Computed values

Formula & Space group & Case & Functional & Remark & Result \\
\hline
low-density non-crystalline InGaZnO$_{4}$ (mass density 4.75 g/cm³) & - & O atom (bonded to 1 In, 1 Ga and 1 Zn at 1.83 to 2.06 Å), defect-free, quenched sample 7 & r2SCAN with semicore states & such values missed their lab check; a learned potential made the glass; the sign means little, as η is near 1 & NQCC C_Q for ¹⁷O 5.40 MHz \\
α-cristobalite SiO$_{2}$(101) with OSiMe3 and OH coverages of 2.4 and 2.4 nm⁻² & - & C atom (in C2H6N; bonded to 3 H and N; C-N 1.46 Å; one of 2 alike) of reacted Sn(NMe2)4 (split into C4H12N2Sn (with no bond to the surface), C2H6N (on Si) and C3H9N (with CH3 from the slab, with no bond to the surface)), coverage 0.61 per nm² & PBEsol ΔSCF on r2SCAN+rVV10 geometries & its lab check passed, but had no case like this; one of several forms of this termination; other products may be lower & C 1s BE (vs. E$_{vac}$ of the adsorbate-free surface, one-point calibration to experiment) 290.65 eV \\
the gas-phase dissociative electron attachment e⁻ + MoOCl(NEt2) → MoOCl + NEt2⁻ & - & - & ωB97M-V//ωB97X-D3(BJ) & not checked against measurements; a ground state's spin is unsure & thermochemical threshold at 0 K 2.67 eV \\
(21-33) twin boundary in A3 Re & - & - & r2SCAN & not checked against measurements & work of separation from the relaxed surface energies of the pristine crystal 5.94 J m-2; work of separation of the perfect crystal along the grain boundary planes 7.44 J m-2 \\
sphalerite ZnTe & - & Re-on-Zn substitution ($\mathrm{Re_{Zn}}$) & r2SCAN+rVV10 with HSE06 band edges & such peaks were too low in GaN & peak emission energy E$_{em}$ for electron capture at charge +1 (if radiative) 0.93 eV \\
monoclinic HfO2 & P21/c & interstitial B, net spin 0 μB at charge -1 and 1 μB at charge -2 & DD-r2SCAN & a lower electronic state was found; one charge is never the lowest (negative U); the host also self-traps holes; such values missed their lab check & spectral width of the emission at T = 0 K (h⁺ capture, initial q = -2) 0.57 eV \\
alpha-Al$_{2}$O$_{3}$ & - & Br-on-O substitution ($\mathrm{Br_{O}}$), charge +1 & r2SCAN & such values missed their lab check & initial-state O 1s core-level binding energy shift relative to the pristine crystal, averaged over 4 atoms at 2.7 Å from the defect center (lower value of 2 inequivalent site types at that distance) 0.41 eV; average initial-state O 1s core-level shift (CLS, binding-energy scale) from pristine bulk for 2 atoms in the shell 2.7 Å from the defect center, higher in value of the shell's 2 environments 0.49 eV; initial-state O 1s BE shift vs. the perfect crystal (avg. of 4 atoms, 2.8 Å from defect center) 0.51 eV; O 1s E$_{B}$(defective) − E$_{B}$(pristine) in the initial-state picture for an atom 2.9 Å from the defect centre 0.49 eV; initial-state O 1s BE shift vs. the perfect crystal (avg. of 2 atoms, 3.9 Å from defect center) 0.69 eV; initial-state O 1s BE shift vs. the perfect crystal (avg. of 2 atoms, 4.0 Å from defect center) 0.57 eV \\
h-BN-like Al$_{0.75}$Sc$_{0.25}$N with 16.7% La substitution on the cation sublattice, layers constrained to be planar & - & stress-free, one quasi-random Al28Sc12La8N48 cell & HSE06 on r2SCAN+rVV10 geometries & not checked against measurements & VBO vs. wurtzite phase, anion-site alignment 0.50 eV; conduction band minimum relative to that of the wurtzite phase, anion-aligned -0.45 eV \\